DFT results

Ca2Ir5InB2 (#127) by r2SCAN → reflectance at 450 nm 44 %, reflectance at 550 nm 50 %, reflectance at 633 nm 47 %, reflectance at 650 nm 47 %